DFT results

| crystal | system | theory | remark | lower limit of log10 of the uptake rate on TiN(100) over that on Al2O3 (250 °C) | lower limit of log10 of the uptake rate on TiN(100) over that on Al2O3 (350 °C) | upper limit of log10 of the uptake rate on TiN(100) over that on Al2O3 (250 °C) | upper limit of log10 of the uptake rate on TiN(100) over that on Al2O3 (350 °C) |
|---|---|---|---|---|---|---|---|
| bare TiN(100) versus amorphous Al2O3 with 7.2 OH per nm² | initial uptake of bis(ethylbenzene)molybdenum after the inhibitor pyridine (100 Pa; a layer with a one-molecule gap in each cell wherever it stays), precursor at 10 Pa | transition-state theory on rev-vdW-DF2//r2SCAN+rVV10 (no better than guessing on published processes) | this method missed its lab check on sticking probabilities; first steps on ideal surfaces, not a film's selectivity; one patch of a glass that a learned potential made; the limits are for a further step that takes 1 s or no time; the slab has a lower form; this approach missed its lab check on selectivity; uptake on Al2O3 may be too low; uptake on TiN(100) is rough | -9.4 | -7.8 | -6.0 | -2.7 |